Simulation summary

| compound | space group | system | theory | remark | result |
|---|---|---|---|---|---|
| BaNbP2 | R-3m | - | PBEsol | - | C13 67.75 GPa; C33 177.4 GPa; C44 80.43 GPa; ν (Hill average) 0.256; longitudinal acoustic velocity (polycrystalline average) 5.326 km s⁻¹; polycrystalline transverse sound velocity 3.050 km s⁻¹ |
| Hf4Mo | R-3m | - | LDA | - | near-Fermi-level density of states (DOS, window half-width ≈ 0.2 eV) 0.884 states/eV per atom |
| L12 VPd3 | - | ε = +4.5% along [001], all other strain components zero | LDA | - | near-Fermi-level density of states (DOS, window half-width ≈ 0.2 eV) 1.263 states/eV per atom; degree of spin polarisation around EF 88.26 %; highest spin magnetic moment among all atomic sites 1.276 Bohr magnetons |
| Ti2WCr2Mo | No. 12 | in the Zr2WCr2Mo lattice | OFR2 | - | near-Fermi-level density of states (DOS, window half-width ≈ 0.2 eV) 0.588 states/eV per atom |
| Na2CdPbO4 | P2/m | - | r2SCAN | - | lattice parameter a 5.772 Å; b 3.339 Å; cell parameter along the c axis 5.788 Å; density ρ 6.773 g/cc; mean nearest-neighbour distance 2.269 Å; angle between the a and c axes of the conventional cell 109.2 degrees |
| SbBSe | No. 166 | (0001) in-plane biaxial strain of +4.5% | r²SCAN+rVV10 | - | near-Fermi-level density of states (DOS, window half-width ≈ 0.2 eV) 0.150 states/eV per atom; energy relative to the unstrained structure 38.58 meV atom⁻¹; mean biaxial stress (tension positive) 6.604 GPa |
| PdCoNiAuIn6 | No. 6 | (001) in-plane biaxial strain of +1.5% | r2SCAN | - | d_max from In to its first coordination shell 3.439 Å; (001) out-of-plane strain -1.305 % |
| Sr3Mg3SeTeS4 | No. 5 | - | DSH | - | theoretical direct band gap 3.359 eV |
| LaPdSn2 | No. 63 | - | PBEsol | - | enthalpy of formation -0.83 eV per atom |
| In2Ga2S5Se | C2 | - | HSE06 | doubtful: the cell isn't fully relaxed | cell volume per atom 20.6 Å3/atom |
| CO2-III | - | at p = 4 GPa | HSE06+D3 | doubtful: two programs disagree under rVV10 | harmonic mean of the directional hole effective masses 2.174 m_e |
| WCu6Ti5 | Cmmm | - | r2SCAN | - | cell volume per atom 14.1 Å3/atom |
| Ca4NiPd3Zn2 | C2 | - | r2SCAN | - | Debye temperature from elastic wave velocities 278.1 K |
| beta-Mn2V2O7 | - | (001) in-plane biaxial strain of -2.4% | HSE06 | - | wavenumber of the lowest-lying optical phonon at the Brillouin zone centre (negative if imaginary) 64.54 cm⁻¹ |
| Ti2Nb2CN | No. 156 | - | PET-OMAD-S (machine-learned potential) | - | enthalpy of formation -0.92 eV per atom |
| MnB4 | No. 71 | 120° spin-spiral state | LDA | - | total magnetic moment per atom 0.00 Bohr magnetons per atom |